Calculated properties

When MgPb<sub>3</sub>Sn<sub>2</sub>Te<sub>6</sub> (space group No. 2) is calculated with r2SCANh, the calculated max. energy gap near E<sub>F</sub> is 1.142 eV and the calculated E<sub>LUMO</sub> − E<sub>HOMO</sub> is 1.142 eV.

We ran optPBE-vdW on Br<sub>3</sub>Tc (space group No. 59) and found that its average DOS within approximately ±0.4 eV of the Fermi level is 0.915 states/eV per atom.

When the (100) surface of Rh7Al3 (space group C2/m) (12.8 Å film) is calculated with AM05, the electron work function is 4.5 eV.

When LiS<sub>2</sub>Y(100) (space group No. 141) (10.8 Å film) is calculated with r2SCAN meta-GGA, the CBM depth below vacuum is 3.1 eV.

When a neutral O vacancy in HfZrO (space group P3m1) (27-atom cell, from the pure elements) is calculated with r2SCAN meta-GGA, the formation energy E<sub>f</sub> is 5.4 eV.

When N<sub>2</sub>OTaY (space group No. 46) is calculated with GGA-PBEsol, the a-axis lattice constant is 7.770 Å, the b is 5.586 Å, the unit-cell parameter c is 5.638 Å, the crystal density is 8.519 g/cc, the avg. NN distance r<sub>NN</sub> is 2.072 Å and the Y–neighbour distance averaged over the 5 closest atoms is 2.349 Å.

We ran HSE06 hybrid DFT on MnNi<sub>3</sub>Zn<sub>2</sub>(10-10) (space group No. 164) (3.5 Å film) and found that its electron work function is 4.0 eV.

When S<sub>3</sub>SeSiSn<sub>2</sub> (space group No. 8) is calculated with HSE06 hybrid DFT, the crystal density is 3.608 g/cc, the avg. NN distance r<sub>NN</sub> is 2.292 Å, the a-axis lattice constant is 9.749 Å, the b is 7.699 Å, the unit-cell parameter c is 6.246 Å and the β angle of the conventional unit cell is 120.1 °.

When Ag<sub>2</sub>Au<sub>3</sub>In<sub>2</sub>(001) (space group No. 12) (12.9 Å film) is calculated with DFT-LDA, the electron work function is 5.0 eV.

When Hf<sub>2</sub>Pt<sub>9</sub>Ta (space group No. 123) is calculated with OFR2, the average DOS within approximately ±0.4 eV of the Fermi level is 0.627 states/eV per atom.

When a neutral Sb interstitial in SnSb11 (space group P3m1) (48-atom cell, Sb-rich) is calculated with GGA-PBEsol, the formation energy E<sub>f</sub> is 2.2 eV.

When a film with its surfaces parallel to the (010) planes of AlGa<sub>2</sub>Mg<sub>3</sub> (about 7 Å thick ({001} on the underlying tetragonal axes)) is calculated with HSE12+SOC, the average DOS within approximately ±0.2 eV of the Fermi level is 0.326 states/eV per atom.

When a neutral S vacancy (site 4 of 4) in ZrW2MoS8 (space group Cm) (24-atom cell, from the pure elements) is calculated with rVV10 (remark: doubtful: it relaxed to a cell whose proportions differ from the given one's by over 8%), the formation energy E<sub>f</sub> is 2.3 eV.

When Nb<sub>2</sub>Pt<sub>2</sub>S<sub>6</sub>SeTe (space group No. 8) is calculated with r2SCAN+D3(BJ), the Se–neighbour distance averaged over the 4 closest atoms is 2.752 Å and the Te–neighbour distance averaged over the 4 closest atoms is 2.841 Å.

We ran GGA-PBEsol on Ge<sub>N</sub> in Cl<sub>3</sub>La<sub>4</sub>NS<sub>3</sub> (space group No. 186) (1 in 4) and found that its calculated max. energy gap near E<sub>F</sub> is 1.144 eV and its calculated E<sub>LUMO</sub> − E<sub>HOMO</sub> is 0.000 eV.

We ran SG4 on LiSe<sub>2</sub>TlZn (space group No. 12) and found that its calculated minimum direct energy gap is 1.504 eV.

When H<sub>2</sub>KN(100) (space group No. 18) (9.2 Å film) is calculated with PBEsol+D3(BJ), the VBM depth below vacuum is 3.4 eV.

When CdO(101) (space group No. 87) (10.4 Å film) is calculated with GGA-PBEsol, the VBM depth below vacuum is 5.8 eV.

When Cs<sub>3</sub>NaTe<sub>4</sub> (space group No. 71) is calculated with PET-MAD-S 1.6 (machine-learned potential) (remark: without LO-TO splitting), the highest phonon wavenumber at q = 0 (without LO–TO splitting) is 187 cm-1.

When a film with its surfaces parallel to the (100) planes of AlMg<sub>4</sub>Pd (about 10 Å thick) is calculated with MS-B86bl, the calculated band gap is 0.0 eV.

We ran GGA-PBEsol on PbSnTa<sub>2</sub>Ti<sub>4</sub> (space group No. 5) and found that its cell volume per atom is 18 Å³ per atom.

When the (101) surface of KRh2P2 (space group I4/mmm) (11.1 Å film) is calculated with r2SCAN meta-GGA, the average DOS within approximately ±0.2 eV of the Fermi level is 0.457 states/eV per atom.

We ran GGA-PBEsol on Si(001) (space group No. 11) (15.7 Å film, hydrogen-capped) and found that its calculated minimum direct energy gap is 0.246 eV. When bulk Si (Fd-3m) is measured, the smallest direct gap is 3.48 eV.

We ran PBEsol+DMFT on CNi<sub>2</sub> (space group No. 140) and found that its largest local d moment surviving at long times in the paramagnet is 0.030 Bohr magnetons, its largest instantaneous d-electron local moment is 1.054 Bohr magnetons and its quasiparticle mass enhancement is 1.277.

When Ge<sub>6</sub>InSi<sub>4</sub>Sn<sub>5</sub> (space group No. 1) (far pair) is calculated with SOGGA, the calculated E<sub>LUMO</sub> − E<sub>HOMO</sub> is 0.000 eV.

We ran DFT-LDA on SeTe<sub>2</sub>Zn<sub>3</sub>(010) (space group No. 9) (6.3 Å film) and found that its calculated minimum direct energy gap is 1.671 eV.

We ran optB86b-vdW on In substituting for Ge in L12 Ni3Ge (space group Pm-3m) (1 in 8) (remark: doubtful: it includes the strain energy of another functional's geometry) and found that its substitutional energy is 1.1 eV.

When a neutral Sn vacancy in HgSnSe (space group Cmme) (24-atom cell, from the pure elements) is calculated with r2SCAN+rVV10, the formation energy E<sub>f</sub> is 0.8 eV.

We ran r2SCAN meta-GGA on As<sub>2</sub>MgP<sub>2</sub> (space group No. 14) and found that its electron band mass is 0.38 m0.

When neutral S<sub>Te</sub> (site 5 of 7) in STe<sub>7</sub>W<sub>4</sub> (space group No. 6) (24-atom cell, from the pure elements) is calculated with optB88-vdW (remark: doubtful: it includes the strain energy of another functional's geometry), the formation energy E<sub>f</sub> is -1.7 eV.

We ran r2SCAN+rVV10 on CrInO<sub>3</sub>(001) (space group No. 62) (5.2 Å film) (remark: not the ground state) and found that its magnetization M is 0.6 μ_B/atom.

When neutral Ag<sub>Li</sub> in AgLiO<sub>4</sub>Sr<sub>2</sub> (space group No. 123) (32-atom cell, from the pure elements) is calculated with PET-OMat-S+D3(BJ) (machine-learned potential), the formation energy E<sub>f</sub> is 3.3 eV.